When the gas-phase protolysis MoOCl4 + CH3CH(CH3)OH → MoO(CH3CH(CH3)O)Cl3 + HCl is calculated with PBE0-D3(BJ)//ωB97X-D3(BJ) (remark: the same calculation in ωB97M-V missed its lab check on activation energies), the ΔH‡(298 K) relative to separated reactants on the singlet surface is -9.2 kJ mol⁻¹.
We ran ωB97M-V//PBE0-D3(BJ) on the gas-phase reaction Hf(nBu)Cl3 → HfHCl3 + C4H8 (C4H8: 1-butene) (remark: not checked against measurements; the saddle lies below the separated products) and found that its one-step activation enthalpy at 298 K is 110.6 kJ mol⁻¹, its G_TS − G_reactants at 298 K and 1 bar, single step is 116 kJ mol⁻¹, its G_TS − G_reactants at 500 K and 1 bar, single step is 118 kJ mol⁻¹ and its G_TS − G_reactants at 700 K and 1 bar, single step is 120 kJ mol⁻¹.
We ran ωB97M-V//PBE0-D3(BJ) on the gas-phase reaction SnMe(NMe2)3 + HF → SnF(NMe2)3 + CH4 (remark: not checked against measurements; the barrier from the reactants' complex may be much higher) and found that its apparent enthalpy barrier of the single step at 298 K, relative to infinitely separated reactants is 84.3 kJ mol⁻¹, its Gibbs free energy of activation at 298 K and 1 bar (one step, relative to separated reactants) is 131 kJ mol⁻¹, its Gibbs free energy of activation at 500 K and 1 bar (one step, relative to separated reactants) is 162 kJ mol⁻¹ and its Gibbs free energy of activation at 700 K and 1 bar (one step, relative to separated reactants) is 193 kJ mol⁻¹.
When the gas-phase reaction SiH3F → SiH2 + HF is calculated with r2SCAN-D4//PBE0-D3(BJ) (remark: not checked against measurements; the saddle lies below the separated products), the one-step activation enthalpy at 298 K is 350.8 kJ mol⁻¹.
We ran CCSD(T)//PBE0-D3(BJ) on the gas-phase reaction As(NMe2)3 + H2O → As(NMe2)2(OH) + HNMe2 (remark: not checked against measurements; the barrier from the reactants' complex may be much higher) and found that its apparent enthalpy barrier of the single step at 298 K, relative to infinitely separated reactants is 76.0 kJ mol⁻¹.
We ran r2SCAN+rVV10//PBE0-D3(BJ) on the gas-phase reaction HMe-amd → CH3NC(CH3)NCH2 + H2 (HMe-amd: N,N'-dimethylacetamidine) (remark: the same calculation in ωB97M-V missed its lab check on main-group barriers) and found that its ΔH‡(298 K), single step is 289.9 kJ mol⁻¹.
When the gas-phase reaction Ti(tBu)4 → TiH(tBu)3 + Me2C=CH2 is calculated with ωB97M(2)//PBE0-D3(BJ) (remark: not checked against measurements), the one-step activation enthalpy at 298 K is 163.4 kJ mol⁻¹.
When the gas-phase reaction SeH(NHtBu) → Se + tBuNH2 is calculated with ωB97M-V//PBE0-D3(BJ) (remark: not checked against measurements; the products need a change of spin), the one-step activation enthalpy at 298 K is 145.1 kJ mol⁻¹, the G_TS − G_reactants at 298 K and 1 bar, single step is 145 kJ mol⁻¹, the G_TS − G_reactants at 500 K and 1 bar, single step is 146 kJ mol⁻¹ and the G_TS − G_reactants at 700 K and 1 bar, single step is 147 kJ mol⁻¹.
When the gas-phase reaction Se(OiPr)2 → Se(OH)(OiPr) + propene is calculated with ωB97M-V//PBE0-D3(BJ) (remark: not checked against measurements), the one-step activation enthalpy at 298 K is 237.1 kJ mol⁻¹, the G_TS − G_reactants at 298 K and 1 bar, single step is 233 kJ mol⁻¹, the G_TS − G_reactants at 500 K and 1 bar, single step is 231 kJ mol⁻¹ and the G_TS − G_reactants at 700 K and 1 bar, single step is 228 kJ mol⁻¹.
We ran r2SCAN-D4//ωB97X-D3(BJ) on the gas-phase addition MoOCl4 + HCl → Mo(OH)Cl5 (remark: not checked against measurements) and found that its ΔH‡(298 K) relative to separated reactants on the singlet surface is 82.1 kJ mol⁻¹.
We ran CCSD(T)//ωB97X-D3(BJ) on gas-phase abstraction from GeCl₂ by SiH₃ to form GeCl and SiH₃Cl (remark: the same calculation in ωB97M-V missed its lab check on activation energies; its basis overbinds saddles with such heavy atoms, so the barrier is probably too low) and found that its ΔH‡ (298 K, doublet path, vs. separated reactants) is -31.4 kJ mol⁻¹.
When the gas-phase reaction BBr3 + NH3 → BBr2(NH2) + HBr is calculated with PBE0-D3(BJ) (remark: not checked against measurements; the barrier from the reactants' complex may be much higher), the apparent enthalpy barrier of the single step at 298 K, relative to infinitely separated reactants is -11.2 kJ mol⁻¹ and the S(TS) − ΣS(separated reactants) at 298 K and 1 bar, one step is -144 J/(mol K).
We ran ωB97M-V//PBE0-D3(BJ) on the gas-phase reaction Hf(CH3)2Cp2 → Hf(cyclo[CCHCHCHCH])(CH3)Cp + CH4 (remark: this method missed its lab check on main-group barriers) and found that its ΔH‡(298 K), single step is 242.2 kJ mol⁻¹.
When the protonolysis reaction WCl₅(g) + CH₃OH(g) → W(CH₃O)Cl₄(g) + HCl(g) is calculated with ωB97M-V//ωB97X-D3(BJ) (remark: this method missed its lab check on activation energies; strong spin-orbit coupling is left out), the ΔH‡ (298 K, doublet path, vs. separated reactants) is -13.7 kJ mol⁻¹.
When the gas-phase reaction Sn(dmamp)2 + H2O → Sn(OH)(dmamp) + Hdmamp (dmamp: 1-dimethylamino-2-methyl-2-propoxo) is calculated with ωB97M(2)//PBE0-D3(BJ) (remark: not checked against measurements; the barrier from the reactants' complex may be much higher), the apparent enthalpy barrier of the single step at 298 K, relative to infinitely separated reactants is 39.2 kJ mol⁻¹.
We ran PBE0-D3(BJ)//ωB97X-D3(BJ) on the gas-phase abstraction Ru(EtCp)2 + H → Ru(cyclo[C(CH2CH2)CHCHCHCH])(EtCp) + H2 (remark: the same calculation in ωB97M-V missed its lab check on activation energies) and found that its ΔH‡ (298 K, doublet path, vs. separated reactants) is 23.7 kJ mol⁻¹.
When the gas-phase protolysis SiH(CH3)3 + CH3OH → SiH(CH3)2(OCH3) + CH4 is calculated with CCSD(T)//ωB97X-D3(BJ) (remark: the same calculation in ωB97M-V missed its lab check on activation energies), the ΔH‡(298 K) relative to separated reactants on the singlet surface is 176.4 kJ mol⁻¹.
When the gas-phase reaction BH2(NHtBu) → BH + tBuNH2 is calculated with PBE0-D3(BJ) (remark: not checked against measurements; the saddle lies below the separated products), the one-step activation enthalpy at 298 K is 429.2 kJ mol⁻¹ and the single-step entropy of activation, ΔS‡, at 298 K and 1 bar is 7 J/(mol K).
When the gas-phase reaction ScEt3 + H2O → ScEt2(OH) + C2H6 is calculated with r2SCAN-D4//PBE0-D3(BJ) (remark: not checked against measurements; the reactants first form a complex; the barrier from the reactants' complex may be much higher), the apparent enthalpy barrier of the single step at 298 K, relative to infinitely separated reactants is -84.7 kJ mol⁻¹.
We ran CCSD(T)//PBE0-D3(BJ) on the gas-phase reaction AlEt3 → AlHEt2 + C2H4 (remark: the same calculation in ωB97M-V missed its lab check) and found that its one-step activation enthalpy at 298 K is 125.9 kJ mol⁻¹.
When the gas-phase reaction InMe2(NEt2) → InHMe2 + EtN=CHMe is calculated with r2SCAN-D4//PBE0-D3(BJ) (remark: not checked against measurements), the one-step activation enthalpy at 298 K is 106.3 kJ mol⁻¹.
We ran ωB97M-V//ωB97X-D3(BJ) on the gas-phase oxidative addition RhCp(CO) + CH3CH2I → Rh(C2H5)CpI(CO) (remark: this method missed its lab check on activation energies; backside and radical paths weren't searched) and found that its ΔH‡(298 K) relative to separated reactants on the singlet surface is -14.8 kJ mol⁻¹.
When the gas-phase reaction BiEt3 + H2O → BiEt2(OH) + C2H6 is calculated with ωB97M-V//PBE0-D3(BJ) (remark: not checked against measurements; the barrier from the reactants' complex may be much higher), the apparent enthalpy barrier of the single step at 298 K, relative to infinitely separated reactants is 159.8 kJ mol⁻¹, the Gibbs free energy of activation at 298 K and 1 bar (one step, relative to separated reactants) is 201 kJ mol⁻¹, the Gibbs free energy of activation at 500 K and 1 bar (one step, relative to separated reactants) is 230 kJ mol⁻¹ and the Gibbs free energy of activation at 700 K and 1 bar (one step, relative to separated reactants) is 258 kJ mol⁻¹.
When the gas-phase reaction AsH2(tBu) + H2O → AsH2(OH) + isobutane is calculated with ωB97M(2)//PBE0-D3(BJ) (remark: not checked against measurements; the barrier from the reactants' complex may be much higher), the apparent enthalpy barrier of the single step at 298 K, relative to infinitely separated reactants is 271.4 kJ mol⁻¹.